r²SCAN with spin–orbit coupling gives CsMoO3(IO3) (cesium molybdenyl iodate) (Pna21) a spin-splitting energy ΔE (VB) of 5 meV, a linear-in-k valence-band spin-splitting parameter of 0.08 eV Å and a SOC-induced conduction-band spin splitting of 0.00 meV.
r²SCAN with spin–orbit coupling gives Ca3Rh2Se6O18 (R-3c) a spin-splitting energy ΔE (VB) of 0.00 meV, a linear-in-k valence-band spin-splitting parameter of 0.00 eV Å, a SOC-induced conduction-band spin splitting of 0.00 meV and a conduction band spin splitting parameter αc of 0.00 eV Å.
r²SCAN with spin–orbit coupling predicts that cesium beryllium antimonide (Cs4BeSb2) (R-3m) has a spin-splitting energy ΔE (VB) of 0.00 meV, a linear-in-k valence-band spin-splitting parameter of 0.00 eV Å, a SOC-induced conduction-band spin splitting of 0.00 meV and a conduction band spin splitting parameter αc of 0.00 eV Å.
r²SCAN with spin–orbit coupling gives aluminum vanadium oxide (AlV3O9) (C2/c) a spin-splitting energy ΔE (VB) of 0.00 meV, a linear-in-k valence-band spin-splitting parameter of 0.00 eV Å, a SOC-induced conduction-band spin splitting of 0.00 meV and a conduction band spin splitting parameter αc of 0.00 eV Å.
r²SCAN with spin–orbit coupling gives Cs2PoS2 (Cmc21) a spin-splitting energy ΔE (VB) of 4 meV and a SOC-induced conduction-band spin splitting of 91 meV.
r²SCAN with spin–orbit coupling predicts that Sr2SnO4 (distrontium stannate) (P42/ncm) has a spin-splitting energy ΔE (VB) of 0.00 meV, a linear-in-k valence-band spin-splitting parameter of 0.00 eV Å, a SOC-induced conduction-band spin splitting of 0.00 meV and a conduction band spin splitting parameter αc of 0.00 eV Å.
r²SCAN with spin–orbit coupling predicts that C16H10HgN4S4 (C2) has a spin-splitting energy ΔE (VB) of 5 meV, a SOC-induced conduction-band spin splitting of 1 meV and a conduction band spin splitting parameter αc of 0.13 eV Å.
r²SCAN with spin–orbit coupling predicts that HfS2I2 (C2/m) has a spin-splitting energy ΔE (VB) of 0.00 meV, a linear-in-k valence-band spin-splitting parameter of 0.00 eV Å, a SOC-induced conduction-band spin splitting of 0.00 meV and a conduction band spin splitting parameter αc of 0.00 eV Å.
r²SCAN with spin–orbit coupling gives cesium calcium yttrium chloride (CsCaYCl6) (P312) a spin-splitting energy ΔE (VB) of 15 meV and a SOC-induced conduction-band spin splitting of 25 meV.
r²SCAN with spin–orbit coupling predicts that Ag2RbAsS4 (I-42m) has a spin-splitting energy ΔE (VB) of 0.00 meV and a SOC-induced conduction-band spin splitting of 0.00 meV.
r²SCAN with spin–orbit coupling gives Y2CBr2 (P-3m1) a spin-splitting energy ΔE (VB) of 0.00 meV, a linear-in-k valence-band spin-splitting parameter of 0.00 eV Å, a SOC-induced conduction-band spin splitting of 0.00 meV and a conduction band spin splitting parameter αc of 0.00 eV Å.
r²SCAN with spin–orbit coupling predicts that rubidium palladium hydride (Rb3PdH5) (P4/mbm) has a spin-splitting energy ΔE (VB) of 0.00 meV, a linear-in-k valence-band spin-splitting parameter of 0.00 eV Å, a SOC-induced conduction-band spin splitting of 0.00 meV and a conduction band spin splitting parameter αc of 0.00 eV Å.